KNpF8 [P4/nmm], 237Np Mössbauer spectrum
functional: r²SCAN
isomer shift against NpAl2 (Np): -79 mm/s
quadrupole coupling (Np): 127.57 mm/s
field gradient Vzz (Np): 65.2 ×10²¹ V/m²
field gradient's asymmetry (Np): 0.00

NpHgTl2Br6 [R3], 237Np Mössbauer spectrum
functional: r²SCAN
isomer shift against NpAl2 (Np): -2 mm/s

NpRb2I2Br4 [I4/mmm], 237Np Mössbauer spectrum
functional: r²SCAN
isomer shift against NpAl2 (Np): -2 mm/s

Np3NaRb2O12 [R-3m], 237Np Mössbauer spectrum
functional: r²SCAN
isomer shift against NpAl2 (Np): -80 mm/s
quadrupole coupling (Np): 214.57 mm/s
field gradient Vzz (Np): 110 ×10²¹ V/m²
field gradient's asymmetry (Np): 0.26

NpRbCsCl6 [P-31c], 237Np Mössbauer spectrum
functional: r²SCAN
isomer shift against NpAl2 (Np): -5 mm/s

Tl2CeNpO6 [Fm-3m], 237Np Mössbauer spectrum
functional: r²SCAN
isomer shift against NpAl2 (Np): -61 mm/s
quadrupole coupling (Np): 0.00 mm/s

BaInNpBr6 [P-31c], 237Np Mössbauer spectrum
functional: r²SCAN
isomer shift against NpAl2 (Np): 29 mm/s

NpCs3Se4 [Cmmm], 237Np Mössbauer spectrum
functional: r2SCAN+rVV10
isomer shift against NpAl2 (Np): -10 mm/s

Rb3Y2NpTe6 [C2/m], 237Np Mössbauer spectrum
functional: r2SCAN+rVV10
isomer shift against NpAl2 (Np): 25 mm/s

FeMnNpU [F-43m], 237Np Mössbauer spectrum
functional: r²SCAN
isomer shift against NpAl2 (Np): -24 mm/s
quadrupole coupling (Np): 0.00 mm/s

InNpO6H2 [P-1], 237Np Mössbauer spectrum
functional: r²SCAN
isomer shift against NpAl2 (Np): -79 mm/s
quadrupole coupling (Np): -119.36 mm/s
field gradient Vzz (Np): -61.0 ×10²¹ V/m²
field gradient's asymmetry (Np): 0.37

NpBa2Tl3Te6 [C2/m], 237Np Mössbauer spectrum
functional: r2SCAN+rVV10
isomer shift against NpAl2 (Np): 3 mm/s